- Ba3SrPb4 (space group Cm): r2SCAN (remark: doubtful: it includes the strain energy of another functional's geometry) energy of mixing from BaPb and SrPb in the Cmcm structure 6.595 meV/atom